Calculated properties

Formula, Space group, Method, Result
BaCaSn3, "Cmcm, No. 63", r²SCAN, Ba 5d contribution to N(EF) in states per eV per Ba atom 0.28; Ca 3d contribution to N(EF) in states per eV per Ca atom 0.23; Sn 5s contribution to N(EF) in states per eV per Sn atom 0.043; Sn 5p contribution to N(EF) in states per eV per Sn atom 0.29
ScMg3Rh4, "R-3m, No. 166", r²SCAN, Sc 3d contribution to N(EF) in states per eV per Sc atom 0.23; Rh 4d contribution to N(EF) in states per eV per Rh atom 0.50
Rh5SnP, P4/mmm, r²SCAN, Rh 4d contribution to N(EF) in states per eV per Rh atom 0.86; Sn 5s contribution to N(EF) in states per eV per Sn atom 0.054; Sn 5p contribution to N(EF) in states per eV per Sn atom 0.15; P 3p contribution to N(EF) in states per eV per P atom 0.24
LaCoGa, P21/c, r²SCAN, La 5d contribution to N(EF) in states per eV per La atom 0.41; La 4f contribution to N(EF) in states per eV per La atom 0.084; Co 3d contribution to N(EF) in states per eV per Co atom 0.67; Ga 4s contribution to N(EF) in states per eV per Ga atom 0.030; Ga 4p contribution to N(EF) in states per eV per Ga atom 0.55
SrCu5As3, "Cmcm, No. 63", r²SCAN, Sr 4d contribution to N(EF) in states per eV per Sr atom 0.17; Cu 3d contribution to N(EF) in states per eV per Cu atom 0.18; As 4s contribution to N(EF) in states per eV per As atom 0.040; As 4p contribution to N(EF) in states per eV per As atom 0.53
La2BeSb4, "P-4m2, No. 115", r²SCAN+rVV10, La 5d contribution to N(EF) in states per eV per La atom 0.19; La 4f contribution to N(EF) in states per eV per La atom 0.085; Sb 5s contribution to N(EF) in states per eV per Sb atom 0.028; Sb 5p contribution to N(EF) in states per eV per Sb atom 0.38
HfZrTiNi3PdAs4, Pm, r²SCAN, As 4p contribution to N(EF) in states per eV per As atom 0.058
RuRh2PtGa4, "R-3m, No. 166", r²SCAN, Ru 4d contribution to N(EF) in states per eV per Ru atom 0.54; Rh 4d contribution to N(EF) in states per eV per Rh atom 0.58; Pt 5d contribution to N(EF) in states per eV per Pt atom 0.32; Ga 4s contribution to N(EF) in states per eV per Ga atom 0.057; Ga 4p contribution to N(EF) in states per eV per Ga atom 0.16
ordered Zr0.5Ti2.5N2, "C2/m, No. 12", r²SCAN, Zr 4d contribution to N(EF) in states per eV per Zr atom 0.32; Ti 3d contribution to N(EF) in states per eV per Ti atom 0.84; N 2p contribution to N(EF) in states per eV per N atom 0.074
Y3RuBr3, "P21/m, No. 11", r²SCAN+rVV10, Y 4d contribution to N(EF) in states per eV per Y atom 0.44; Ru 4d contribution to N(EF) in states per eV per Ru atom 0.16; Br 4p contribution to N(EF) in states per eV per Br atom 0.025
BaPt4Zn6, "P-6m2, No. 187", r²SCAN, Ba 5d contribution to N(EF) in states per eV per Ba atom 0.55; Pt 5d contribution to N(EF) in states per eV per Pt atom 0.20; Zn 3d contribution to N(EF) in states per eV per Zn atom 0.009
TbReB4, "Pbam, No. 55", r²SCAN, Tb 5d contribution to N(EF) in states per eV per Tb atom 0.25; Re 5d contribution to N(EF) in states per eV per Re atom 0.87; B 2p contribution to N(EF) in states per eV per B atom 0.083